Computed values

When a Mo_Bi center in tetradymite-type Bi2Se2Te (1 out of 14) is calculated with mTASK, the M_tot per cell is 3.005 μB and the largest atomic spin magnetic moment is 2.708 μB.
When a V_O^{×} center (site 1 of 3) in CrYO4F (C2/m) (28-atom simulation cell) is calculated with PBEsol, the M_tot per cell is 2 μB and the largest atomic spin magnetic moment is 1.284 μB.